BaCeO3 (ilmenite type), at zero stress | r²SCAN+rVV10 (remark: not checked against measurements; the ilmenite-type cell's phonons weren't tested) | energy relative to perovskite: 411.6 meV per formula unit
B4 zinc oxide, nitrogen–lithium defect pair (N_O–Li_i), charge 0, atom: Li with 2 O at 1.91 Å, 1 N at 1.93 Å and 6 Zn at 2.40 to 2.41 Å, part of the defect | HSE06 ΔSCF on r²SCAN geometries (remark: such values missed their lab check, which had only other elements) | Li 1s core-level binding energy shift relative to substitutional Li on the Zn site in charge state -1: 1.57 eV
dissociation of adsorbed 1,3-cyclohexadiene into adsorbed cyclo[CH2CHCHCHCHCH] and adsorbed H on Ru(10-15), chd: 1,3-cyclohexadiene | optB88-vdW//rev-vdW-DF2 (remark: the same calculation in rev-vdW-DF2 missed its lab check) | transition-state energy relative to the adsorbed reactant: 0.32 eV | E_TS relative to the gas-phase reactant: -2.65 eV
Si(001)/Si4O5N2 interface, Si dangling bond (backed by three Si, a centre of the Pb family) near the interface, 0.9 Å into the Si from interface 1, total charge 0, reaction: Si• + H2 → Si-H + H | r²SCAN+rVV10 (remark: one path at one site in one model; the released atom ends up bonded, not free; the reactants have a lower arrangement; the same calculation in HSE06 missed its lab check) | ΔE‡ (forward): 0.15 eV | reaction energy ΔE_r (E_FS − E_IS): -0.14 eV
Cu3Au-type Ir3V, (001) surface orientation, [100] transport direction, no grain boundaries, purely diffuse surface scattering | r²SCAN + a Boltzmann size-effect model (remark: not checked against measurements; its bulk resistivity comes from a calculation that missed its lab check) | thin-film resistivity at 295 K and 5 nm thickness: 22.4 μΩ-cm | thin-film resistivity at 295 K and 10 nm thickness: 16.7 μΩ-cm | thin-film resistivity at 295 K and 20 nm thickness: 13.6 μΩ-cm
an adlayer of atomic C on Ni/Si-terminated NiSi(010) (axes b < a < c), 1.16 nm² cell | RPBE//rev-vdW-DF2 (remark: not checked against measurements) | adsorbate formation energy averaged over the layer, 0.9 nm⁻², with chemical potentials set by CH4(g) and H2(g): 2.12 eV | adsorbate formation energy averaged over the layer, 3.5 nm⁻², with chemical potentials set by CH4(g) and H2(g): 2.10 eV | adsorbate formation energy averaged over the layer, 5.2 nm⁻², with chemical potentials set by CH4(g) and H2(g): 2.35 eV | adsorbate formation energy averaged over the layer, 6.9 nm⁻², with chemical potentials set by CH4(g) and H2(g): 2.50 eV
dissociative ionization of gas-phase SiHF2Cl by electron impact to give SiHF2⁺ + Cl + 2e⁻ | r²SCAN-D4//ωB97X-D3(BJ) (remark: not checked against measurements) | 0 K thermochemical threshold energy: 13.45 eV
bare Rh(111), N atom (in C8H24N4Ta; bonded to 2 C and Ta; N-C 1.44 Å, N-Ta 2.06 Å) of reacted Ta(NMe2)5 (split into C8H24N4Ta (on Rh) and C2H6N (on Rh)), coverage 1.01 per nm² | r²SCAN on r²SCAN+rVV10 geometries (remark: other products may be lower; the hole is probably overscreened in this small cell; a charge-transfer final state, so the main line may lie higher) | net Bader charge of the core-ionized nitrogen atom, core-hole charge included: -1.19 e | gain in QTAIM electron population of the adsorbate due to the core hole (exaggerates the charge transfer): 0.83